DFT results

| Formula | Case | Theory | Si–H bond length in the adsorbate [Å] |
|---|---|---|---|
| SiH4(ads) on (Co,Si)-terminated CoSi(100) (Si precoverage = 13.7 atoms/nm²) | 1.17 nm² cell | rev-vdW-DF2 | 1.49 |